tetragonal intermetallic MnPtNi₂ (I4̄m2, #119), Zn_{Mn}, 1/8 substitution by GGA-PBEsol (remark: doubtful) -> total magnetization of the cell 1.502 Bohr magnetons
MnCrF5 (C2/c), Al substituting for Mn, 1 in 4 by r²SCAN -> total magnetization of the cell 28 Bohr magnetons, highest spin magnetic moment among all atomic sites 4.314 Bohr magnetons
trigonal Hg₃Cd₃S₄Se₂ (P3m1, #156), P_{Se} (next to 4 Cd), 1/6 substitution by r²SCAN (remark: doubtful: the moment doesn't fit the electron count, so bands are partly filled on this k-mesh) -> total magnetization of the cell 0.503 Bohr magnetons, highest spin magnetic moment among all atomic sites 0.067 Bohr magnetons
rhombohedral lanthanum zinc platinum oxide La₂ZnPtO₆ (R3̄, #148), V_{La}[0], 30-atom host supercell by GGA-PBEsol (remark: doubtful: the moment doesn't fit the electron count, so bands are partly filled on this k-mesh) -> total magnetization of the cell 2.486 Bohr magnetons, highest spin magnetic moment among all atomic sites 0.481 Bohr magnetons
rhombohedral scandium lead zirconium oxide Sc₂PbZrO₆ (R3, #146), Mg_{Sc} (site 2 of 2), 1/8 substitution by GGA-PBEsol (remark: doubtful) -> total magnetization of the cell 0.446 Bohr magnetons, highest spin magnetic moment among all atomic sites 0.028 Bohr magnetons
Rb2Ba3Cu2Sb2S10 (C2/m), neutral H interstitial, 38-atom cell by HLE16 -> total magnetization of the cell 1.001 Bohr magnetons, highest spin magnetic moment among all atomic sites 0.123 Bohr magnetons
H6PNO4 (I-42d), Ge substituting for P, 1 in 4 by HSE -> total magnetization of the cell 1 Bohr magnetons
Ga3Al3PSb5 (Pmm2), Sn substituting for Sb (site 4 of 5), 1 in 10 by HSE (remark: doubtful) -> total magnetization of the cell 0.250 Bohr magnetons, highest spin magnetic moment among all atomic sites 0.056 Bohr magnetons
In5Al3P7As (R3m), neutral In vacancy (site 2 of 5), 64-atom cell by AM05 (remark: doubtful) -> total magnetization of the cell 1.051 Bohr magnetons
monoclinic scandium gallium aluminum nitride ScGa₃Al₃N₇ (Cm, #8), S_{N} (site 3 of 7), 1/21 substitution by vdW-DF2 -> total magnetization of the cell 0.995 Bohr magnetons, highest spin magnetic moment among all atomic sites 0.141 Bohr magnetons
monoclinic Ga₇P₅Sb₂ (Cm, #8), Zn_{Ga} (site 3 of 7), 1/21 substitution by HSE (remark: doubtful: the run may have ended in a false, metastable or unconverged electronic or spin state) -> total magnetization of the cell 0.000 Bohr magnetons, highest spin magnetic moment among all atomic sites 0.041 Bohr magnetons
tetragonal NiC₄N₆ (nickel(II) dicyanamide) (P4₂/mnm, #136), Ga_{C}, 1/16 substitution by r²SCAN -> total magnetization of the cell 7 Bohr magnetons, highest spin magnetic moment among all atomic sites 1.683 Bohr magnetons
Zn5S3Se2 (R3m), P substituting for S (site 2 of 3), 11.1% P by GGA-PBEsol (remark: doubtful) -> total magnetization of the cell 0.241 Bohr magnetons, highest spin magnetic moment among all atomic sites 0.031 Bohr magnetons
γ-TeO2 (P212121), P substituting for O (next to 1 Te), 12.5% P by r²SCAN -> total magnetization of the cell 1 Bohr magnetons, highest spin magnetic moment among all atomic sites 0.548 Bohr magnetons
triclinic sodium copper zirconium fluoride NaCuZr₂F₁₁ (P1̄, #2), Arᵢ[0], 30-atom host supercell by r²SCAN -> total magnetization of the cell 2 Bohr magnetons, highest spin magnetic moment among all atomic sites 0.812 Bohr magnetons
Sr2CoCuP2 (P-6m2), neutral P vacancy (next to 3 Cu), 24-atom cell by TM (remark: doubtful) -> total magnetization of the cell 3.62 Bohr magnetons
tetragonal silicon disulfide (I4̄2d, #122), Zn_{Si}, 1/8 substitution by MGGAC -> total magnetization of the cell 2 Bohr magnetons, highest spin magnetic moment among all atomic sites 0.227 Bohr magnetons
tetragonal barium bismuth oxide Ba₅Bi₂O₂ (P4/mmm, #123), Se_{Bi} (12-fold site), 1/8 substitution by rev-vdW-DF2 (remark: doubtful: the moment doesn't fit the electron count, so bands are partly filled on this k-mesh) -> total magnetization of the cell 0.750 Bohr magnetons, highest spin magnetic moment among all atomic sites 0.015 Bohr magnetons
rhombohedral Sb₂Se₂Te (R3m, #160), Re_{Sb} (next to 6 Se), 7.14% Re doping by HSE -> total magnetization of the cell 2 Bohr magnetons, highest spin magnetic moment among all atomic sites 1.720 Bohr magnetons
monazite-type calcium sulphate, vanadium-for-S substitution, 1/4 substitution by r²SCAN -> total magnetization of the cell 1 Bohr magnetons, highest spin magnetic moment among all atomic sites 0.639 Bohr magnetons
triclinic GaIn₆P₄As₃ (P1, #1), In_{P}[0] (site 3 of 4), 28-atom host supercell by HSE (remark: doubtful) -> total magnetization of the cell 0.500 Bohr magnetons, highest spin magnetic moment among all atomic sites 0.065 Bohr magnetons
rhombohedral thallium indium titanium chloride Tl₂InTiCl₆ (R3̄, #148), Pt_{Ti}, 1/4 substitution by r2SCAN+rVV10 (remark: doubtful) -> total magnetization of the cell 4 Bohr magnetons
orthorhombic MnCu₂SiSe₄ (Pmn2₁, #31), Bi_{Si}, 1/4 substitution by TM -> total magnetization of the cell 19 Bohr magnetons, highest spin magnetic moment among all atomic sites 4.252 Bohr magnetons
monoclinic zinc nitride ZnN₆ (C2, #5), C_{N} (site 6 of 8), 2.08% C doping by r²SCAN -> total magnetization of the cell 1 Bohr magnetons, highest spin magnetic moment among all atomic sites 0.349 Bohr magnetons